Compound & System & Functional & Remark & A$_{iso}$(¹¹⁵In) [MHz] & ¹¹⁵In hyperfine interaction along the principal axis of weakest coupling [MHz] & ¹¹⁵In hyperfine coupling tensor principal component (intermediate in magnitude) [MHz] & Strongest principal hyperfine coupling to the indium-115 nucleus [MHz] \\
\hline
amorphous In-Ga-Zn oxide (In:Ga:Zn = 3:1:1) & In atom (neighbours O at 2.08, 2.08, 2.10, 2.18 and 2.34 Å; nearest metal Zn at 3.13 Å; 4.15 Å from the defect) at an O vacancy holding one H (charge 0; as H on metal; the missing O was bonded to 2 In and 2 Zn; nearest metals Zn at 1.8 Å, In at 2.1 Å, Zn at 2.5 Å, In at 2.5 Å and Zn at 3.7 Å) & HSE06 on r2SCAN geometries & not checked against measurements; a learned potential made the glass; it may ionize in a larger cell; this method's Ga and In couplings were 30 to 70% too small in two measured radicals; the isotropic part lacks core polarization; this form is never the stable one in HSE06 & 125 & 123 & 123 & 129 \\
amorphous In-Zn-O with In:Zn = 2:1 & In atom (neighbours O at 2.09, 2.14, 2.21 and 2.23 Å; H at 2.14 Å; nearest metal In at 3.17 Å; 1.76 Å from the defect) at an O vacancy with one H 3.1 Å away (charge 0; as H on metal; the missing O was bonded to 3 In and 1 Zn; the metals nearest to the vacant site are In at 1.8 Å, In at 2.2 Å, In at 2.2 Å, In at 3.4 Å and In at 3.5 Å) & r²SCAN & not checked against measurements; a learned potential made the glass; the structure isn't a minimum in HSE06; this method's Ga and In couplings were 30 to 70% too small in two measured radicals; the isotropic part lacks core polarization; this form is never the stable one in HSE06 & 1246 & 1193 & 1194 & 1351 \\
InGaZnO$_4$ quenched into the amorphous state at 270 K ps⁻¹ & In atom (neighbours O at 2.06, 2.12, 2.15 and 2.16 Å; nearest metal Zn at 2.82 Å; 2.1 Å from the defect) at an O vacancy with one H 3.0 Å away (charge 0; as H on metal; the missing O was bonded to 1 In, 1 Ga and 1 Zn; the metals nearest to the vacant site are Zn at 1.7 Å, In at 2.1 Å, Ga at 2.5 Å, Zn at 3.2 Å and Zn at 3.5 Å) & r²SCAN & not checked against measurements; a learned potential made the glass; this method's Ga and In couplings were 30 to 70% too small in two measured radicals; the isotropic part lacks core polarization; this form is never the stable one in HSE06 & 999 & 934 & 950 & 1114 \\
amorphous In-Ga oxide (In:Ga = 3:1) & In atom (neighbours O at 2.03, 2.09, 2.13 and 2.24 Å; nearest metal In at 2.90 Å; 2.02 Å from the defect) at an O vacancy with one H 3.4 Å away (charge 0; as H on metal; the missing O was bonded to 2 In and 1 Ga; the metals nearest to the vacant site are In at 2.0 Å, In at 2.1 Å, In at 3.4 Å, In at 3.5 Å and In at 3.7 Å) & r²SCAN & not checked against measurements; a learned potential made the glass; this method's Ga and In couplings were 30 to 70% too small in two measured radicals; the isotropic part lacks core polarization; this form is never the stable one in HSE06 & 1443 & 1376 & 1384 & 1569 \\
amorphous oxide with a metal composition of In:Ga:Zn = 5:1:6 & In atom (neighbours O at 2.04, 2.11 and 2.11 Å; nearest metal Zn at 2.97 Å; 1.75 Å from the defect) with the most spin in its sphere at an O vacancy holding one H (charge 0; as H on metal; the missing O was bonded to 2 In and 2 Zn; nearest metals In at 1.7 Å, In at 2.1 Å, Zn at 2.5 Å, Zn at 2.7 Å and Zn at 2.9 Å) & LAK on r2SCAN geometries & not checked against measurements; a learned potential made the glass; it may ionize in a larger cell; the isotropic part lacks core polarization; this form is never the stable one in HSE06 & 4528 & 4422 & 4425 & 4737 \\
amorphous oxide with a metal composition of In:Ga:Zn = 4:2:3 & In atom (neighbours O at 2.07, 2.12, 2.13, 2.16 and 2.34 Å; nearest metal Zn at 3.11 Å; 5.35 Å from the defect) at an O vacancy holding one H (charge 0; as H on metal; the missing O was bonded to 3 In; nearest metals In at 2.1 Å, In at 2.2 Å, In at 2.3 Å, Ga at 3.0 Å and Zn at 3.4 Å) & r²SCAN & not checked against measurements; a learned potential made the glass; it may ionize in a larger cell; this method's Ga and In couplings were 30 to 70% too small in two measured radicals; the isotropic part lacks core polarization; this form is never the stable one in HSE06 & 122 & 121 & 122 & 123 \\
amorphous oxide with a metal composition of In:Ga:Zn = 3:1:2 & In atom (neighbours O at 2.13, 2.20, 2.23 and 2.27 Å; H at 1.79 Å; nearest metal Ga at 2.97 Å; 1.79 Å from the defect) at an O vacancy with one H 2.7 Å away (charge 0; as H on metal; the missing O was bonded to 1 In, 1 Ga and 2 Zn; the metals nearest to the vacant site are Ga at 1.7 Å, In at 2.0 Å, Zn at 2.8 Å, Zn at 3.0 Å and Zn at 3.0 Å) & r²SCAN & not checked against measurements; a learned potential made the glass; it may ionize in a larger cell; this method's Ga and In couplings were 30 to 70% too small in two measured radicals; the isotropic part lacks core polarization; this form is never the stable one in HSE06 & 393 & 327 & 333 & 517 \\
amorphous oxide with a metal composition of In:Ga:Zn = 4:1:1 & In atom (neighbours O at 2.11, 2.12, 2.14, 2.19, 2.24 and 2.38 Å; nearest metal In at 3.13 Å; 4.39 Å from the defect) at an O vacancy with one H 2.0 Å away (charge 0; as H on metal; the missing O was bonded to 3 In and 1 Zn; the metals nearest to the vacant site are In at 1.9 Å, Ga at 1.9 Å, In at 2.5 Å, In at 3.0 Å and Zn at 3.0 Å) & r²SCAN & not checked against measurements; a learned potential made the glass; the structure isn't a minimum in HSE06; it may ionize in a larger cell; this method's Ga and In couplings were 30 to 70% too small in two measured radicals; the isotropic part lacks core polarization; this form is never the stable one in HSE06 & 37.8 & 37.1 & 37.4 & 39.0 \\
amorphous oxide with a metal composition of In:Ga:Zn = 2:3:1 & In atom (neighbours O at 2.13, 2.13, 2.15, 2.15, 2.24 and 2.44 Å; nearest metal Zn at 3.02 Å; 4.35 Å from the defect) at an O vacancy holding one H (charge 0; as H on metal; the missing O was bonded to 1 In, 1 Ga and 1 Zn; nearest metals Ga at 1.9 Å, Zn at 2.0 Å, In at 2.1 Å, In at 3.2 Å and In at 3.2 Å) & HSE06 on r2SCAN geometries & not checked against measurements; a learned potential made the glass; it may ionize in a larger cell; this method's Ga and In couplings were 30 to 70% too small in two measured radicals; the isotropic part lacks core polarization; this form is never the stable one in HSE06 & 195 & 193 & 194 & 196 \\
amorphous-phase In$_2$O$_3$ & In atom (neighbours O at 2.04, 2.10, 2.10 and 2.32 Å; nearest metal In at 3.16 Å; 1.62 Å from the defect) at an O vacancy with one H 3.3 Å away (charge 0; as H on metal; the missing O was bonded to 3 In; the metals nearest to the vacant site are In at 1.6 Å, In at 2.1 Å, In at 2.4 Å, In at 3.1 Å and In at 3.8 Å) & LAK on r2SCAN geometries & not checked against measurements; a learned potential made the glass; the isotropic part lacks core polarization; this form is never the stable one in HSE06 & 1239 & 1183 & 1187 & 1345 \\
amorphous In-Zn-O with In:Zn = 5:1 & In atom (neighbours O at 2.13, 2.16, 2.21, 2.22, 2.25 and 2.29 Å; nearest metal Zn at 3.09 Å; 4.9 Å from the defect) at an O vacancy with one H 2.3 Å away (charge 0; as H on metal; the missing O was bonded to 3 In; the metals nearest to the vacant site are In at 1.9 Å, In at 2.1 Å, In at 2.2 Å, In at 2.9 Å and In at 3.3 Å) & HSE06 on r2SCAN geometries & not checked against measurements; a learned potential made the glass; it may ionize in a larger cell; this method's Ga and In couplings were 30 to 70% too small in two measured radicals; the isotropic part lacks core polarization; this form is never the stable one in HSE06 & 92.1 & 89.4 & 89.7 & 97.3 \\
amorphous oxide with a metal composition of In:Ga:Zn = 3:2:1 & In atom (neighbours O at 2.13, 2.14, 2.15 and 2.21 Å; nearest metal Zn at 3.13 Å; 2.16 Å from the defect) with the most spin in its sphere at an O vacancy with one H 3.1 Å away (charge 0; as H on metal; the missing O was bonded to 2 In and 2 Ga; the metals nearest to the vacant site are Zn at 2.2 Å, In at 2.2 Å, In at 2.3 Å, In at 2.5 Å and Ga at 3.6 Å) & HSE06 on r2SCAN geometries & not checked against measurements; a learned potential made the glass; it may ionize in a larger cell; this method's Ga and In couplings were 30 to 70% too small in two measured radicals; the isotropic part lacks core polarization; this form is never the stable one in HSE06 & 3677 & 3614 & 3619 & 3799 \\